Simulation summary

ordered Al₀.₇₅Ga₀.₂₅P₀.₁₂₅As₀.₈₇₅ in Cm by r2SCAN -> energy relative to the composition-weighted average of Ga₈PAs₇ and Al₈PAs₇ in their Cm forms 4.372 meV per atom